La2Mg3N4 (space group P2_1/c) by DFT-r2SCAN -> magnetization M 0.0 μB per atom
LaMnHfO5 (space group Cc) by r2SCAN+U -> maximum local magnetic moment 3.32 μ_B, μ_0M_s 0.48 T, energy change from FM to the most stable non-FM ordering 2 meV per magnetic atom
Hf2Sn4Ta2O13 (space group P1) by DFT-r2SCAN -> G 65 GPa, Young's modulus of elasticity 163 GPa
V3O4 (space group I4/mmm) by DFT-r2SCAN -> volume increase of the Li-filled structure relative to the unfilled host 6.9 %, average lithium insertion voltage 2.08 V, avg. E_bind per interstitial Li atom 2.08 eV, ΔE vs. competing phases (Li-filled host) 5 meV/atom, strain ε_max after filling with Li 2.3 %
Cu2Hg2SnO5 (space group R-3m) by r2SCAN+rVV10 -> formation energy from the elements -0.8 eV per atom
Ti4NbAl (space group Pmma) by DFT-r2SCAN -> density ρ 5.07 g/cc, signed distance to the hull of all other phases (positive above) 20 meV/atom, cohesive energy per atom 4.97 eV per atom, electronic DOS g(EF) 0.78 per eV per atom
SiNBr (space group P2_1/c), (100)-oriented surface by r2SCAN+rVV10 -> surface energy 0.1 J m-2
Ta24Os5Au3 (space group Im-3), (301)-oriented surface by DFT-r2SCAN -> surface energy 3.1 J m-2
CoFe3V2O10 (space group P1) by r2SCAN+U -> density ρ 4.92 g/cc, signed distance to the hull of all other phases (positive above) 42 meV/atom
BaYCuTe3 (space group Cmcm) by r2SCAN+rVV10 -> formation energy from the elements -1.5 eV per atom
gamma-copper iodide by the RPA on formation and cohesion (on r2SCAN's orbitals) -> formation energy E_f at the RPA level -0.33 eV per atom, RPA cohesive energy 2.54 eV per atom [measured: formation enthalpy = -69.04 kJ/mol (298 K), cohesive energy = 124.6 kcal/mol, or 2.702 eV per atom (298 K)]
CaCd7Al4As4S8 (space group R3m) by DFT-HSE06 -> calculated energy band gap 2.1 eV
YCo3Ti2N4 (space group C2/m) by DFT-r2SCAN -> signed distance to the hull of all other phases (positive above) 110 meV/atom, cohesive energy per atom 5.78 eV per atom, electronic DOS g(EF) 0.30 per eV per atom
BaRuI6 (space group P-1) by DFT-r2SCAN -> calculated energy band gap 0.5 eV
Sc3AlO6 (space group R-3) by diffusion Monte Carlo on cohesion (with LDA's fixed nodes) -> atomisation energy per atom calculated with diffusion QMC 6.91 eV per atom
Zr6MnRu3Ga2O2 (space group R-3m) by DFT-r2SCAN -> G 93 GPa, Young's modulus of elasticity 237 GPa